Within PET-OMat-S+D3(BJ) (machine-learned potential), C substituting for As (site 1 of 4) in ordered Ga0.75Al0.25As (space group P3m1) (substitution level 1/16) is found to have a substitution energy of 2.3 eV.

A (110)-oriented film of RhFe2Ti (thickness ≈ 8 Å, Mn substituted for the outermost Fe) was studied in PBEsol (remark: doubtful), where its work function equals 4.6 eV.

Mn substituting for Ca in CaWO4 (space group I41/a) (1 in 8) was studied in PBEsol, where its net spin moment of the cell equals 5 μB and its largest spin moment on one atom equals 4.422 μB.

A neutral Hf-site vacancy (site 1 of 2) in Nb3TaHf2N6 (space group P3m1) (48-atom host supercell, chemical potentials taken from the elemental phases) was studied in r2SCAN+SOC (remark: doubtful: it includes the strain energy of another functional's geometry), where its defect formation energy equals 2.4 eV.

TiAgIn (space group C2/m) was studied in r2SCAN, where its volume equals 19 Å³/atom.

Within BEEF-vdW, neutral antisite Hf on the Rh sublattice in RhIrMnHf (space group F-43m) (32-atom simulation cell) is found to have a density of states within about 0.4 eV of the Fermi level of 0.510 states/eV per atom, a spin polarisation near the Fermi level of -5.41 %, a net spin moment of the cell of 34.43 μB and a largest spin moment on one atom of 3.776 μB.

Ga substituting for Au in Ag3AuSc2 (space group P4mm) (substitution level 1/4) was studied in vdW-DF3-opt2 (remark: doubtful: it includes the strain energy of another functional's geometry), where its substitution energy equals 0.7 eV.

Ge substituting for Si (10-fold site) in AuCo2Si4 (space group R-3m) (substitution level 1/16) was studied in LDA (remark: doubtful: it includes the strain energy of another functional's geometry), where its substitution energy equals 0.8 eV.

Ga substituting for Si in nickel monosilicide (space group Pmmn) (substitution level 1/16) was studied in HSE03, where its density of states within about 0.4 eV of the Fermi level equals 0.199 states/eV per atom.

Within r2SCAN, InAuMgCa (space group Cmc21) is found to have a lattice constant a of 4.487 Å, a lattice constant b of 10.48 Å, a lattice constant c of 7.975 Å, a density of 6.664 g/cm³, a mean distance to the nearest neighbour of 2.841 Å and a shortest distance between two atoms of 2.771 Å.

Si substituting for N in La5NO2S4 (space group P-1) (substitution level 1/4) was studied in HSE06, where its calculated widest gap near the Fermi level equals 0.899 eV, its calculated gap between filled and empty levels equals 0.818 eV, its net spin moment of the cell equals 1 μB and its largest spin moment on one atom equals 0.395 μB.

Within PBEsol, MgZn2SSe2 (space group I-4m2) is found to have a lowest optical phonon at the zone centre (negative if imaginary) of 61.87 cm⁻¹.

Within SevenNet-l3i5+D3(BJ) (machine-learned potential), a neutral Ga-site vacancy (site 5 of 5) in Ga5InSb6 (space group P3m1) (36-atom host supercell, chemical potentials taken from the elemental phases) is found to have a defect formation energy of 1.1 eV.

SnCa2S4(100) surface (space group Pbam) (14.1 Å slab) was studied in PBEsol, where its electron affinity equals 4.9 eV.

Neutral antisite Y on the Sc sublattice in ScY3O6 (space group Cmc21) (40-atom simulation cell) was studied in B1WC, where its calculated widest gap near the Fermi level equals 5.279 eV and its calculated gap between filled and empty levels equals 5.279 eV.

A neutral Ti-site vacancy (4-fold site) in Ti3Ge2 (space group P4/mbm) (Ge-rich environment, 30 atoms per supercell) was studied in PET-MAD-S 1.6 (machine-learned potential), where its defect formation energy equals 1.5 eV.

SnCa2S3O (space group Pmc21) was studied in PBEsol, where its energy of formation equals -1.6 eV/atom.

MoCrAsP3 (space group Cm) was studied in LDA, where its density of states within about 0.4 eV of the Fermi level equals 0.418 states/eV per atom.

TaCoBaO5 (space group C2/c) was studied in HSE06, where its energy of formation equals -2.5 eV/atom.

Within PBEsol, Al4RhTi7C4 (space group Aem2) (large pair separation) is found to have a density of states within about 0.4 eV of the Fermi level of 0.563 states/eV per atom and an interaction energy of the pair (negative for attraction) of 0.232 eV.

Within SevenNet-l3i5 (machine-learned potential), a neutral La vacancy in La2PdZnO6 (space group R-3) (30-atom cell, from the pure elements) is found to have a defect formation energy of 10.6 eV.

Within LDA, KHI2 (space group I4/mcm) is found to have a bulk modulus of 16 GPa.

Within r2SCAN, the (001) surface of LaVO4 (space group I41/a) (5.9 Å film) is found to have an ionization energy of 7.1 eV.

The (11-20) surface of Ti4BiN2S (space group P-6m2) (4.8 Å film) was studied in WC, where its density of states within about 0.2 eV of the Fermi level equals 0.767 states/eV per atom.

Neutral antisite Co on the Ru sublattice in CoRuMoTi3 (space group P4mm) (24-atom host supercell, chemical potentials taken from the elemental phases) was studied in PBEsol, where its defect formation energy equals 0.7 eV.

ZrNbNi2Ge4 (space group P4mm) was studied in PBEsol, where its density of states within about 0.4 eV of the Fermi level equals 0.612 states/eV per atom, its spin polarisation near the Fermi level equals -4.24 % and its largest spin moment on one atom equals 0.204 μB.

MgMnBi2S4Br2 (space group C2/m) was studied in PBEsol+DMFT (remark: not the ground state), where its largest lasting moment of a d shell in the paramagnet equals 4.816 μB and its largest instantaneous moment of a d shell equals 4.835 μB.

Within r2SCAN, CsCl2 (space group I4/mmm) is found to have a volume of 39 Å³/atom.

The (11-20) surface of Mg2Pd4In3 (space group P-3m1) (4.5 Å film) was studied in PBEsol, where its surface energy equals 1.0 J/m2.

Within HSE06, neutral antisite As on the Mn sublattice in MnRbAs (space group P4/nmm) (24-atom host supercell, chemical potentials taken from the elemental phases) (remark: doubtful: it includes the strain energy of another functional's geometry) is found to have a defect formation energy of 1.9 eV.

Within r2SCAN+SOC, Sn2RhCa(001) surface (space group Cmcm) (14.9 Å slab) is found to have a work function of 4.1 eV.

Within HSE06, InCuLu (space group P-62m) (remark: doubtful) is found to have a density of states within about 0.2 eV of the Fermi level of 0.310 states/eV per atom.